PBEsol ΔSCF on HSE06 geometries gives an N atom (bonded to 2 Si at 1.63 Å with an angle of 121°; 3.8 Å from the defect's centre; 3.4 Å into the amorphous Si3N4 from the interface) at a Si dangling bond (backed by three N) with B in place of the Si (charge -2; 6.6 Å into the amorphous Si3N4 from the interface) in a stack of SiO2 with an underlying Si3N4 layer (remark: atoms' shifts narrowly missed their lab check; one small model of the interface; its carriers may lie in a trap of the stack's own) a defect-induced shift in the N 1s binding energy of the same atom of -2.92 eV, a N 1s chemical shift due to initial-state effects, relative to the same atom in the defect-free system of -2.75 eV and a final-state (screening) contribution to the N 1s binding energy shift relative to the same atom in the defect-free structure of -0.17 eV.

DFT (r2SCAN) predicts that a single N-for-O substitution in an amorphous oxide with cation composition In:Ga:Zn = 1:2:1 (at an O site with original bond lengths of 1.82 and 1.87 Å (Ga–O) and 2.08 Å (In–O)) (remark: a learned potential made the glass; not checked against measurements, and a related check on crystals missed; a single hole may be bound too weakly; one site in one model; includes a lasting rearrangement of the glass) has a donor level (0/+1) below E_c of 1.20 eV and a donor level (0/+1) above E_v of 0.40 eV.

binary-encounter-Bethe (BEB) theory on G0W0 levels//ωB97X-D3(BJ) predicts that gaseous LaMeCl2 (name: dichloro(methyl)lanthanum) (remark: not checked against measurements) has a ⟨σ_ion v⟩ for Maxwellian electrons at kT_e = 2 eV of 5.9e-16 m³/s, a ⟨σ_ion v⟩ for Maxwellian electrons at kT_e = 3 eV of 4.6e-15 m³/s, a ⟨σ_ion v⟩ for Maxwellian electrons at kT_e = 5 eV of 2.8e-14 m³/s and a ⟨σ_ion v⟩ for Maxwellian electrons at kT_e = 10 eV of 1.3e-13 m³/s.

optB86b-vdW on r²SCAN geometries gives Au solute in TiB2 (P6/mmm, No. 191) (element-rich limits at μ_i = μ_i(pure element) or where a vacancy formation energy reaches zero, other compounds neglected) (remark: the same calculation in r2SCAN missed its lab check; may not be converged with the cell's size; this route is in doubt) an equilibrium activation energy Q for diffusion via Ti vacancies in the Ti-rich limit, measured from its lowest-energy site of 12.25 eV and an equilibrium activation energy Q for diffusion via Ti vacancies in the B-rich limit, measured from its lowest-energy site of 6.68 eV.

r²SCAN-D4//ωB97X-D3(BJ) gives the gas-phase ion-pair formation e⁻ + Sn(MeCp)2 → Sn(MeCp)⁺ + MeCp⁻ + e⁻ (remark: not checked against measurements) a thermodynamic threshold energy at 0 K of 6.09 eV.

r²SCAN with HSE06 band edges predicts that interstitial Ar in rhombohedral LaAlO3 (R-3c) (remark: the carriers may be the host's own; r2SCAN misplaces the host's 4f levels; a lower state may be missing; the host's gap may be too narrow; the carriers probably lie mostly on the host's atoms) has a transition level (0/+2) above E_v of 2.34 eV and a transition level (0/+2) below E_c of 2.98 eV.

r²SCAN molecular dynamics gives one impact of a neutral 25 eV Xe atom on rearranged form of amorphous SiO2 with F (incident along the normal, on a line that passes 0.56 Å from F 1.4 Å below the top and 0.92 Å from Si 2.3 Å below the top, slab at 0 K, depths below the host's highest atom, negative above it) (remark: the slab is thin for this impact; one trajectory, not a mean; a learned potential made the glass) a depth coordinate of the projectile at time 1.3 fs of -2.17 Å, a depth coordinate of the projectile at time 11.6 fs of -1.54 Å, a depth coordinate of the projectile at time 22.4 fs of -0.89 Å, a depth coordinate of the projectile at time 33.9 fs of -0.25 Å, a depth coordinate of the projectile at time 47.1 fs of 0.36 Å and a depth coordinate of the projectile at time 63.3 fs of 0.98 Å.

DFT (r2SCAN) gives a Ga atom (bonded to 5 O; 3.76 Å from the defect) at an O vacancy (charge +2; the missing O was bonded to 1 In and 2 Ga; nearest metals Ga at 1.9 Å, Ga at 2.3 Å, In at 2.5 Å, In at 3.0 Å and Ga at 3.2 Å) in amorphous InGaZnO_x (In/Ga/Zn molar ratio 2/3/1) (remark: not checked against measurements; a learned potential made the glass; without the cell's charged background, about 0.2 eV higher per unit of positive charge; with the core hole its sign may differ) a Ga 1s binding energy shift in the initial-state approximation, relative to the Ga mean in the pristine film of 0.08 eV and an initial-state contribution to the Ga 1s binding energy shift, referenced to the same atom with no defect present of 0.51 eV.

ωB97X-D3(BJ) predicts that gaseous VEt4⁻ (triplet, anion of: tetraethylvanadium) has a V partial atomic charge (Hirshfeld) of 0.32 e, a Hirshfeld group charge per CH2CH3 unit of -0.33 e, an integrated spin density on the V atom (Hirshfeld partitioning) of 1.90 and a Hirshfeld spin population on each ethyl ligand of 0.03.

r²SCAN+rVV10//rev-vdW-DF2 predicts that the reaction SiH3Cl* → SiH3* + Cl* on Ni-terminated δ-Ni2Si(100) (axes b < a < c) precovered with 2.9 PF3 per nm² (surface cell area 1.05 nm²) (remark: the same calculation in rev-vdW-DF2 missed its lab check on clean surfaces' barriers; the layer rearranges into a higher form than its reference, and a lower one may exist; the barrier may be too high, as the path starts above the reactants' lowest state) has a reverse activation barrier from the separately adsorbed products of 1.20 eV.

r²SCAN+rVV10 predicts that a near-interface Si dangling bond backed by three Si, HfO2 on Si(001) (0.7 Å into the Si from interface 2, the lower (001) face of Si against HfO2, total charge 0, reaction: Si-H + H2O → Si-OH + H2) (remark: one path at one site in one model; an end point may not be fully relaxed; not checked against measurements) has an energy of the initial state with respect to a lone neutral passivated site and a free H2O molecule of -0.98 eV.

DFT (r2SCAN) gives an O atom (bonded to 4 In; 3.51 Å from the defect) at an O vacancy with one H 4.1 Å away (charge -1; as H on metal; the missing O was bonded to 2 In and 2 Zn; the metals nearest to the vacant site are Zn at 1.6 Å, In at 1.8 Å, In at 2.5 Å, In at 3.1 Å and Zn at 3.3 Å) in amorphous indium zinc oxide with an atomic In:Zn ratio of 1:1 (remark: such values missed their lab check; a learned potential made the glass; metals trap two of the electrons, and in HSE06 such forms are almost never as stable as charge +1) a nuclear quadrupole coupling constant C_Q of ¹⁷O of 2.42 MHz and an asymmetry η_Q of the quadrupole coupling tensor of 0.24.

r²SCAN+rVV10 predicts that the reaction PHC(CH3)3* → PC(CH3)3* + H* (decomposition of an adsorbed fragment; the group's H moves to a surface Ge atom that is three or more bonds from its site, and its P atom bonds to a surface Si atom that is two bonds from its site) at the two atoms of one dimer (Si-PHC(CH3)3 and Si-H) on otherwise clean Si0.5Ge0.5(001)-2×1, strained to the lattice of Si (−2.0%) (2.36 nm² cell) (remark: one random arrangement of the alloy) has a new H-Ge bond length in the product of 1.54 Å and a new P-Si bond length in the product of 2.38 Å.

HSE06 on r²SCAN geometries gives an O atom (bonded to 3 Ga; 2.59 Å from the defect) at an O vacancy holding one H (charge -1; as H on metal; the missing O was bonded to 3 Ga; nearest metals Ga at 1.5 Å, Ga at 1.8 Å, Ga at 2.2 Å, Ga at 3.3 Å and Ga at 3.4 Å) in non-crystalline Ga2O3 (remark: such values missed their lab check; a learned potential made the glass; metals trap two of the electrons) a nuclear quadrupole coupling constant C_Q of ¹⁷O of 5.87 MHz.

RPBE on r²SCAN geometries predicts that a Fe_Si center in ZrSi2 (Cmcm, No. 63) (most stable of the symmetry-inequivalent sites, chemical-potential limits from the pure elements or the onset of spontaneous vacancies, other compounds neglected) (remark: not checked against measurements) has a Fe impurity formation energy in the Zr-rich limit, referenced to bulk Fe of 0.08 eV and a Fe impurity formation energy in the Si-rich limit, referenced to bulk Fe of 0.91 eV.

RPBE//r²SCAN+rVV10 gives the ligand transfer F* + AlCl3 → Cl* + AlFCl2, which hands Cl to a top Ga atom (originally bonded to 5 F) on fivefold site of GaF3(01-12) (2.01 nm² surface cell) (remark: not checked against measurements; the ligand ends on another atom) a net reaction energy including product desorption, relative to the separated reactants of -0.34 eV.

r²SCAN+rVV10//rev-vdW-DF2 gives CH3CCHCCH2 on the θ-CuAl2(101) surface terminated by Al and Cu (remark: the same calculation in rev-vdW-DF2 missed its lab check) an E_form using CH4 gas and H2 gas as references of 5.66 eV.

r²SCAN+rVV10 gives the reaction Si-O + H2 → Si-H + H-O of one molecule with one Si-O bond in glassy MgSiO3 (1.56 Å Si–O bond, the one site taken for a low TS, attacked Si neighbours 4 O, leaving O neighbours 1 Si and 1 Mg, 144° to the bond, IS with the molecule adjacent) (remark: a learned potential made the glass) a d(Si–O) between the attacked and leaving atoms of 1.56 Å, an interatomic distance from the attacked Si center to the attacking H of the reacting molecule of 3.70 Å, a distance between the attacking H of the molecule and the transferred H of 0.75 Å and a d(O_leaving–H_transferred) of 2.79 Å.

PBE0-D3(BJ)//ωB97X-D3(BJ) predicts that the oxidative addition [Rh(Me-amd)(CO)2] + H2S → [RhH(Me-amd)(SH)(CO)2] in the gas phase (Me-amd: N,N'-dimethylacetamidinate) (remark: the same calculation in ωB97M-V missed its lab check on transition metals' reaction enthalpies; a species has a lower, rearranged form) has a reaction enthalpy ΔH_r (298 K) of 9.4 kJ mol⁻¹.

LAK on r²SCAN geometries gives an O atom (bonded to 1 In and 2 Ga at 1.82 to 2.03 Å) in amorphous InGaZnO_x (In/Ga/Zn molar ratio 1/4/1) (melt-quench model no. 3, without defects) (remark: such values missed their lab check; a learned potential made the glass) a nuclear quadrupole coupling constant C_Q of ¹⁷O of 4.80 MHz.

r²SCAN molecular dynamics predicts that one impact of a neutral 50 eV Ar atom on initially bare Si(100), with buckled dimers (p(2×2)), after adding 13.5 F per nm² (incident along the normal, aimed at a point 0.1 Å from the highest Si atom, on a line that passes 1.30 Å from F 0.8 Å above the top and 1.50 Å from F 0.6 Å above the top, slab at 0 K, depths below the host's highest atom, negative above it) (remark: one trajectory, not a mean) has a projectile KE after 0.8 fs of 50.03 eV, a projectile KE after 5 fs of 49.85 eV, a projectile KE after 9.2 fs of 48.09 eV, a projectile KE after 13.6 fs of 39.44 eV, a projectile KE after 19 fs of 10.06 eV and a projectile KE after 20.2 fs of 5.27 eV.

rev-vdW-DF2 predicts that the dissociation of adsorbed SiH4 into adsorbed SiH3 and H on F-precovered Ir(211) (14.6 F atoms per nm²) (surface cell area 1.09 nm²) (remark: the layer has a lower arrangement that the search missed; counts from the reactant's rearranged layer; the top may be too high, as its layer is in a higher form than the reactant's; the barrier may be too low, as DFT didn't follow the whole path) has a Si–H distance in the transition state, breaking bond of 1.97 Å, a modulus of the imaginary harmonic frequency of the transition structure on a rigid slab of 218 cm-1, a net adsorbate charge at the transition state from Bader analysis of 0.58 e and a zero-point energy contribution to the forward activation barrier of -0.04 eV.

PBE0-D3(BJ)/SMD//B3LYP-D4 gives the Si–Cl bond-breaking reaction in water between HF and the SiH(SiH3)2–Cl cluster model of halogen-etched Si (associative pathway, 3 additional explicit waters, etchant concentration 1 mol/L) (remark: this method missed its lab check; in ωB97M-V/SMD it lies below a neighboring minimum, so is no barrier from that side) a G_rel of the 2nd TS (H transfer, 25 °C, reference: reactants at infinite separation) of 4.8 kJ mol⁻¹.

PBEsol ΔSCF on HSE06 geometries predicts that an O atom (bonded to 1 Sn at 1.92 Å, 1 Ga at 1.92 Å and 1 In at 2.07 Å; bonded to the added Sn; 2.3 Å into the amorphous InGa3Zn2O8 from the interface) at Sn on Ga's site with added H (charge +2; 2.3 Å into the amorphous InGa3Zn2O8 from the interface) in a stack of amorphous InGa3Zn2O8 with an amorphous HfO2 overlayer (remark: atoms' shifts narrowly missed their lab check; one small model of the interface; includes a wider rearrangement of the stack; atoms move off their sites) has a defect-induced shift in the O 1s binding energy of the same atom of 0.40 eV, an O 1s chemical shift due to initial-state effects, relative to the same atom in the defect-free system of 0.39 eV and a final-state (screening) contribution to the O 1s binding energy shift relative to the same atom in the defect-free structure of 0.01 eV.